First-principles data

- bare tungsten(110), reaction C8H18O3P* → C8H18O2P* + O* at a full inhibitor layer of octylphosphonic acid (bound by OctPO3H2 → PC8H18O3* + ½ H2; 5.4 per nm²), 1.48 nm² cell: optB88-vdW//r2SCAN+rVV10 (remark: r2SCAN+rVV10 missed its lab check on layers' densities and losses; the products may lie far above their lowest places) ΔE_rxn (adsorbed products) -0.18 eV
- ruthenium (0001) surface with an ordered (2×2) oxygen adlayer in hcp hollows at 1/4 monolayer coverage, reaction Hf(MeCp)2Me(OMe) → Hf(MeCp)2Me* + OMe* (Hf(MeCp)2Me(OMe) = methoxo(methyl)bis(methylcyclopentadienyl)hafnium), 1.01 nm² cell: r2SCAN+rVV10 (remark: not checked against measurements) ΔE_r for forming the adsorbed products from the non-interacting reactants -2.17 eV